First-principles data

1. ZnAs₂Br₂ [R-3m], gap: G0W0, wavelength: 193, period: 100, width: 30, height: 150: r2SCAN with the gap of G0W0 from r2SCAN, with independent particles index of refraction of the film at 193 nm 2.48, film k at 193 nm 1.43
2. HfMgTe₂IBr [P3m1], gap: own, wavelength: 193, period: 100, width: 30, height: 150: r2SCAN+D4, with independent particles index of refraction of the film at 193 nm 2.36, film k at 193 nm 1.27
3. Hf₂Sc₂C₃Cl₂ [P-3m1], gap: HSE06, wavelength: 193, period: 100, width: 30, height: 150: r2SCAN, with independent particles index of refraction of the film at 193 nm 2.15, film k at 193 nm 1.39
4. MnNi₂S₃ [P6₃/mmc], gap: own, wavelength: 193, period: 100, width: 30, height: 150: r2SCAN, with independent particles index of refraction of the film at 193 nm 2.22, film k at 193 nm 1.62
5. Zn₂SrN₂ [P-3m1], gap: HSE06, wavelength: 193, period: 100, width: 30, height: 150: r2SCAN with the gap of HSE06, with independent particles index of refraction of the film at 193 nm 2.01, film k at 193 nm 1.27
6. La2Pd11Ga3Th4O10 [Cmcm], gap: HSE06, wavelength: 193, period: 100, width: 30, height: 150: r2SCAN, with independent particles index of refraction of the film at 193 nm 2.17, film k at 193 nm 1.11
7. Nb₃TaNi₄Sb₄O₂₄ [P2], gap: HSE06, wavelength: 193, period: 100, width: 30, height: 170: r2SCAN+U with the gap of HSE06, with independent particles index of refraction of the film at 193 nm 2.20, film k at 193 nm 1.15
8. LiAlSb4O8 [P-4b2], gap: HSE06, wavelength: 193, period: 100, width: 30, height: 150: r2SCAN with the gap of HSE06, with independent particles index of refraction of the film at 193 nm 2.04, film k at 193 nm 1.12
9. SbOCl [R-3], gap: G0W0, wavelength: 193, period: 100, width: 30, height: 150: r2SCAN+rVV10 with the gap of G0W0 from r2SCAN, with independent particles index of refraction of the film at 193 nm 2.72, film k at 193 nm 0.87
10. ZrBaN₂ [P4/nmm], gap: HSE06, wavelength: 193, period: 100, width: 30, height: 150: r2SCAN with the gap of HSE06, with independent particles index of refraction of the film at 193 nm 2.36, film k at 193 nm 1.42
11. Y2Rh2O7 [Fd-3m], gap: HSE06, wavelength: 193, period: 100, width: 30, height: 150: r2SCAN, with independent particles index of refraction of the film at 193 nm 1.66, film k at 193 nm 1.18
12. Li3PS4 [I-42m], gap: HSE06, wavelength: 193, period: 100, width: 30, height: 150: r2SCAN with the gap of HSE06, with independent particles index of refraction of the film at 193 nm 2.52, film k at 193 nm 1.34